[r2SCAN meta-GGA] Ac1 Cs1 S2 (R3m), (11-20) surface, 4.4 Å thick layer: computed E_g^dir = 3.036 eV
[AM05] C1 Rb1 (Pnma), (010) surface, 7.0 Å thick layer (remark: doubtful): computed E_g^dir = 2.925 eV
[HISS+SOC] Cd4 S4 Se1 Zn1 (Imm2): computed E_g^dir = 2.344 eV
[HLE17] Br4 Cl2 Hf1 In2 (C2/m), (001) surface, 11.9 Å thick layer: computed E_g^dir = 3.089 eV
[r2SCAN meta-GGA] B1 Cd1 Li1 O3 (P-1), (001) surface, 16.5 Å thick layer: computed E_g^dir = 3.346 eV
[optPBE-vdW] Ga1 In5 S3 Se3 (Cm), nanosheet, 2 monolayers: computed E_g^dir = 1.277 eV
[HSEsol] Ba2SrS3 (P-3m1), (10-10) surface, 3.8 Å film: computed E_g^dir = 2.221 eV
[DFT (PBEsol)] Fr1 Ga1 S1 Se1 (P-1): computed E_g^dir = 2.546 eV